DFT results

We ran r2SCAN and HSE06 on Cs3PuO4(OH)2·3H2O [C2/c] and found that its εs is 7.2. We ran r²SCAN on Sr2InNbO6 [P2_1/c] and found that its εs is 24.8. Experiment gives Sr2InNbO6 (phase not stated) a static permittivity of 26 (ceramic, microwave frequency). When olivine-type LiScSiO4 is calculated with r²SCAN, the εs is 11.1. We ran r²SCAN on SrO [P63/mmc] and found that its εs is 15.4. In experiments on SrO (cubic, Fm-3m), the static permittivity is 13.3. We ran r2SCAN and r2SCAN+rVV10 on MgHgZn2Se4 [I-42m] and found that its εs is 10.7. We ran r²SCAN on KGaCr2O8 [C2/m] and found that its εs is 7.7. When Ba2MgO3 [C2/c] is calculated with r²SCAN, the εs is 18.5. We ran r²SCAN on zircon DyVO4 and found that its εs is 11.0. When Cu2InBS4 [I-4] is calculated with r²SCAN, the εs is 10.3. When alpha-CrO(OH) [R3m] is calculated with r2SCAN+U+rVV10 and HSE06, the εs is 9.0. When AgCuAl2O4 [P-6m2] is calculated with r²SCAN, the εs is 9.6. We ran r²SCAN on Be2GeSiN4 [I-4] and found that its εs is 8.7.